Computed values

rev-vdW-DF2 run on bare W(110) surface, ordered monolayer of the thiol C11H24S (R-SH → RS* + ½ H2, R = undecyl) (remark: this kind of calculation missed its lab check) finished: surface coverage that minimizes the energy per molecule (out of 3.54, 4.04 and 4.72) = 3.54 molecules/nm²
r2SCAN+rVV10 run on parallel bilayer of ZrS2 on H-MoTe2 in AbA AbC stacking, stacking written from the bottom layer up, anion sites capitalized, lattice mismatch fully accommodated by strain (remark: not checked against measurements; rough, as the gap is nearly or fully closed) finished: total energy relative to the AbA BcA stacking configuration = 81.43 meV per unit cell, d_int (distance between the layers' facing atomic planes) = 3.812 angstrom, potential step (top vacuum minus bottom vacuum) = -335.2 mV
ωB97M-V/SMD//B3LYP-D4 run on aqueous oxidation of the Ge-Ge bond of Ge(SiH3)2(OH)-GeH3 (a cluster model of SiGe) by peracetic acid, 3 extra explicit waters, c(etchant) = 1 mol/L, oxidation in one step (remark: this method missed its lab check; probably too high, as this functional overestimates saddles with a long O-O bond) finished: electronic energy of the transition state relative to the separated reactants (3 Ge-O bonds form, Ge-Ge breaks and O-O breaks) = 71.9 kJ/mol
HSE06 (relaxed in HSE06) run on self-trapped holes (a peroxide at charge +2) in amorphous In-Ga-Zn oxide (In:Ga:Zn = 1:1:4), mean over sites at the top of the valence band (remark: a learned potential made the glass; not checked against measurements, and a related check on crystals missed) finished: (+2/0) defect level below the bottom of the conduction band = 1.73 eV, (+2/+1) defect level below the bottom of the conduction band = 1.44 eV, (+1/0) defect level below the bottom of the conduction band = 2.02 eV, (+2/0) defect level above the top of the valence band = 0.70 eV, (+2/+1) defect level above the top of the valence band = 0.99 eV, (+1/0) defect level above the top of the valence band = 0.41 eV
scalar-relativistic ωB97M-V run on free pair of neutral zinc and germanium atoms, energies in the center-of-mass system, collision at zero impact parameter, lowest state found (remark: not checked against measurements) finished: r_min at 1000 eV = 0.569 angstrom, r_min at 3000 eV = 0.3963 angstrom
HSE06-D3(BJ)//r2SCAN+rVV10 with a CCSD(T) cluster correction run on Si(001)-(2×1):Cl, reaction H(g) + Cl* → HCl(g) (abstraction by a radical) at a surface Ge atom next to Si, A = 2.36 nm² per surface cell (remark: not checked against measurements) finished: E_ads of the unreacted molecule (negative = bound) = -0.02 eV, overall reaction energy, from separated reactants to separated products = -0.91 eV, reaction energy excluding product desorption (separated reactants to adsorbed products) = -1.05 eV, desorption energy E_des (gaseous product) = 0.14 eV
HSE06 on r2SCAN+rVV10 geometries run on wurtzite AlN with Sc replacing Al at the 180° domain wall on (21-30), array of kinks spaced 2.5 cells apart on an IDB*, wall moves as the kinks move, defect of charge 0, wall area 82 Å²/defect (remark: not checked against measurements) finished: domain-wall step barrier through the defect, easier direction = 0.838 eV, energy barrier for the domain wall to step through the defect in the harder direction = 0.850 eV, Ea for domain-wall motion past the defect (overall, easy direction) = 1.093 eV, largest overall uphill energy for the domain wall to get past the defect, harder of the two directions = 1.158 eV, DW migration barrier, defect-free, same wall area = 1.011 eV
transition-state theory on r2SCAN+rVV10 run on amorphous Al2O3 with 7.2 OH/nm², reaction O-H* + MoCl5 → O-MoCl4* + HCl at a full inhibitor layer of methanesulfonic acid (bound by MeSO3H + OH* → CH3SO3* + H2O; 3.6 per nm²), 10 Pa gas pressure, 1.11 nm² cell (remark: not checked against measurements; a surface atom is drawn up, over an unknown barrier; an unconfirmed saddle; one patch of a glass that a learned potential made; other bonds change too; the slab has a lower form; with estimated vibrations) finished: log10 A (s⁻¹), reaction from the adsorbed state, 400 °C = 13.2, log10 k_fwd (k_fwd in s⁻¹, adsorbed reactant) at 400 °C = -1.1
DFT-r2SCAN run on non-crystalline In-Ga oxide of metal composition In:Ga = 1:1, O atom (bonded to 1 In and 2 Ga; 3.79 Å from the defect) at interstitial H (charge -1; as a hydroxyl; nearest metals Ga at 2.5 Å, In at 2.7 Å, Ga at 2.8 Å, In at 3.1 Å and Ga at 3.3 Å) (remark: such values missed their lab check; a learned potential made the glass; it may ionize in a larger cell; metals trap two of the electrons, and in HSE06 such forms are almost never as stable as charge +1; includes a lasting rearrangement of the glass) finished: electric quadrupole coupling constant C_Q of the O-17 nucleus = 4.22 MHz, EFG asymmetry parameter η = 0.67
rev-vdW-DF2 run on the reaction Al(N(CH3)2)(CH3)2* → Al(CH3)2* + N(CH3)2* on Al-terminated γ-TiAl(110) (remark: this method puts whole depositions too far uphill) finished: energy change of the surface reaction, each species adsorbed on its own = 0.38 eV
transition-state theory on optB88-vdW//r2SCAN+rVV10 run on clean Ru(0001) surface, reaction AlEt3 → AlEt2* + Et* (AlEt3 = triethylaluminium) at a full inhibitor layer of aniline (bound by aniline → C6H6N* + ½ H2; 1.9 per nm²), 10 Pa gas pressure, 1.57 nm² cell (remark: not checked against measurements; from a constrained structure, not a true saddle; with estimated vibrations) finished: Arrhenius Ea of the reaction from the adsorbed state at 250 °C = 0.89 eV, log10 k_fwd (k_fwd in s⁻¹, adsorbed reactant) at 250 °C = 4.5, base-10 logarithm of the reverse rate coefficient in s⁻¹ at 250 °C = 1.9, log10 of the reaction probability at 250 °C = -0.1
PBEsol ΔSCF on r2SCAN+rVV10 geometries run on clean CoSi2(111) surface with Si–Co–Si trilayer termination, surface Si atom (bonded to 3 Co and 2 Si, and to I of the adsorbate; level with the adsorbate-free surface's top heavy atom) beside reacted HI (split into I (on Co and Si) and H (on Co)), 0.91 nm⁻² coverage (remark: its lab check passed, but had no case like this; other products may be lower) finished: Fermi-referenced Si 2p3/2 XPS binding energy calibrated to a single measured peak = 99.66 eV, ΔEB(Si 2p3/2) relative to the substrate line = 0.08 eV
harmonic transition-state theory on optB88-vdW//rev-vdW-DF2 run on CNH2(a) → CNH(a) + H(a) on NiAl(110)-Al/Ni (remark: the same calculation in rev-vdW-DF2 missed its lab check on barriers) finished: log10 of the forward rate coefficient in s⁻¹ at 200 °C = 0.7, log10 of the forward rate coefficient in s⁻¹ at 300 °C = 2.7, log10 of the forward rate coefficient in s⁻¹ at 400 °C = 4.2, log10 of the reverse rate constant in s⁻¹ at 300 °C, per site at unit coverages = 0.9
B2GP-PLYP-D3(BJ)//ωB97X-D3(BJ) run on the gas-phase ion-pair formation e⁻ + GeMe3(acac) → GeMe3⁺ + acac⁻ + e⁻, acac: acetylacetonato (remark: not checked against measurements) finished: thermodynamic energy threshold E_thr at 0 K = 6.93 eV
PBE0-D3(BJ) on r2SCAN+rVV10 geometries run on amorphous Si40C44H60 (SiC:H, [H] = 42 at.%), reaction Si-Si + H2O → Si-OH + H-Si of one molecule with one Si-Si bond, attack on one representative Si center with 1 H, 2 C and 1 Si neighbors, breaking its 2.31 Å bond to Si with 2 C and 2 Si neighbors at 103°, 113° and 114° to that bond (remark: the same calculation in r2SCAN+rVV10 missed its lab check on reaction energies; the glass is a bond-switching model) finished: ΔE_rxn (vs. free molecule + empty glass, negative = favourable) = 0.41 eV
DFT-r2SCAN run on beta-Si3N4 (P63/m), Fe migration by the interstitial mechanism, path: the lowest for long-range travel along one line, charge 0 (remark: the supercell may bias an open shell's anisotropy; not checked against measurements) finished: diffusion barrier at -1.5% volume change under isotropic (hydrostatic) strain = 0.404 eV, diffusion barrier at +1.5% volume change under isotropic (hydrostatic) strain = 0.329 eV, diffusion barrier at -2% equibiaxial strain in the (001) plane = 0.496 eV, diffusion barrier at +2% equibiaxial strain in the (001) plane = 0.221 eV, lowest migration barrier over all orientations with uniaxial stress along [100] giving -1% strain = 0.373 eV, lowest migration barrier over all orientations with uniaxial stress along [100] giving +1% strain = 0.325 eV